Computed values

An O atom (in Cl2MoO2; bonded to Mo) of reacted MoO2Cl2 (turned into Cl2FMoO2 (with F from the slab, on F and Sn)) on fluorinated (110)-oriented rutile SnO₂ with surface F densities of 4.7 nm⁻² (terminal) and 4.7 nm⁻² (bridging) (at a coverage of 0.78/nm²) was studied in PBEsol ΔSCF on r2SCAN+rVV10 geometries (remark: its lab check passed, but had no case like this; other products may be lower), where its O 1s BE (vs. E_vac of the adsorbate-free surface, one-point calibration to experiment) equals 537.89 eV and its O 1s CLS relative to the substrate component equals -0.63 eV.

An O atom (bonded to C, and to Zr of the surface; O-C 1.27 Å, O-surface Zr 2.20 Å) of intact adsorbed W(CO)6 on bare m-ZrO₂(-111) surface (at a coverage of 0.75/nm²) was studied in PBEsol ΔSCF on r2SCAN+rVV10 geometries (remark: its lab check passed, but had no case like this), where its O 1s BE (vs. E_vac of the adsorbate-free surface, one-point calibration to experiment) equals 536.30 eV and its O 1s CLS relative to the substrate component equals 0.96 eV.

An O atom (bonded to C, and to Pt of the surface) of intact adsorbed acetic acid on bare Pt(111) surface (at a coverage of 0.94/nm²) was studied in PBEsol ΔSCF on r2SCAN+rVV10 geometries, where its O 1s core-level binding energy (CLBE, Fermi-level reference, aligned to one measured peak) equals 531.85 eV.

Within HSE06 ΔSCF on r2SCAN+rVV10 geometries, a surface O atom (bonded to Hf, and to C of the adsorbate; 0.5 Å above the adsorbate-free surface's top heavy atom) beside reacted CF2 (split into CF (on Hf and O) and F (on Hf)) on bare m-HfO₂(-111) surface (at a coverage of 0.76/nm²) (remark: its lab check passed, but had no case like this; other products may be lower) is found to have an O 1s BE (vs. E_vac of the adsorbate-free surface, one-point calibration to experiment) of 538.01 eV and an O 1s CLS relative to the substrate component of 2.53 eV.

Within PBEsol ΔSCF on r2SCAN+rVV10 geometries, an O atom (bonded to C and Hf) of intact adsorbed Hf(OEt)4 on bare Ru(0001) surface (at a coverage of 0.63/nm²) (remark: its lab check passed, but had no case like this) is found to have an O 1s core-level binding energy (CLBE, Fermi-level reference, aligned to one measured peak) of 531.23 eV.

Within HSE06 ΔSCF on r2SCAN+rVV10 geometries, a surface O atom (bonded to 2 Y, and to Si of the adsorbate; 0.2 Å above the adsorbate-free surface's top heavy atom) beside the adsorbed product of the step O-H* + SiH3(NiPr2) → O-SiH3* + HNiPr2 on (111) facet of Y₂O₃ in the bixbyite structure, hydroxylated to 3.1 bridging OH per nm² (at a coverage of 0.52/nm²) (remark: its lab check passed, but had no case like this; the product may have lower forms) is found to have an O 1s BE (vs. E_vac of the adsorbate-free surface, one-point calibration to experiment) of 534.81 eV and an O 1s CLS relative to the substrate component of 2.00 eV.

An O atom (in C4O4W; bonded to C; one of 4 alike) of the adsorbed product of the step W(CO)5* → W(CO)4* + CO* (earlier: W(CO)6 dissociates at its bond to CO) on bare Al(111) surface (at a coverage of 0.91/nm²) was studied in PBEsol ΔSCF on r2SCAN+rVV10 geometries (remark: its lab check passed, but had no case like this; the product may have lower forms; a charge-transfer final state, so the main line may lie higher), where its O 1s core-level binding energy (CLBE, Fermi-level reference, aligned to one measured peak) equals 532.35 eV.

Within r2SCAN ΔSCF on r2SCAN+rVV10 geometries, an O atom (in ClMoO2; bonded to Mo, and to Cu of the surface) of the adsorbed product of the step MoO2Cl2 → MoO2Cl* + Cl* on bare Cu(110) surface (at a coverage of 0.93/nm²) (remark: its lab check passed, but had no case like this; not fully relaxed in its magnetic state; the product may have lower forms) is found to have an O 1s core-level binding energy (CLBE, Fermi-level reference, aligned to one measured peak) of 530.21 eV.